First-principles data

monoclinic YTh$_2$C$_6$ [C2/c] by r2SCAN => shear modulus 48 GPa, Young's modulus 126 GPa
monoclinic Y$_2$(CN$_2$)$_3$ [C2/m] by r2SCAN => shear modulus 20 GPa, Young's modulus 54 GPa
cubic Mg$_3$VO$_4$ [Pm$\bar{3}$m] by r²SCAN+U => shear modulus 128 GPa, Young's modulus 307 GPa
tetragonal ReAlSi [I4mm] by PBEsol => shear modulus 176 GPa, Young's modulus 418 GPa
HfPt5Si [P4/mmm] by r2SCAN => shear modulus 99 GPa, Young's modulus 259 GPa
tetragonal CaNi$_2$Si$_2$ [I4/mmm] by r2SCAN => shear modulus 63 GPa, Young's modulus 159 GPa
TiO2 [C2/m] by r2SCAN => shear modulus 64 GPa, Young's modulus 173 GPa [lab value: TiO2 (rutile, P42/mnm): shear modulus = 109.48 GPa (single crystal, 298 K, Hill average from single-crystal constants, Brillouin scattering); TiO2 (tetragonal): Young's modulus = 280 GPa]
hexagonal Hf$_2$GeN [P6$_3$/mmc] by r2SCAN => shear modulus 89 GPa, Young's modulus 229 GPa
trigonal NaSrAlH$_2$F$_4$ [P3] by r²SCAN+rVV10 => shear modulus 27 GPa, Young's modulus 67 GPa
hexagonal Zr$_5$Ge$_4$ [P6$_3$/mcm] by LDA => shear modulus 90 GPa, Young's modulus 222 GPa
tetragonal AlP [P4/nmm] by r²SCAN+rVV10 => shear modulus 25 GPa, Young's modulus 60 GPa
CuHgAlSe3 [C2221] by r²SCAN+rVV10 => shear modulus 22 GPa, Young's modulus 58 GPa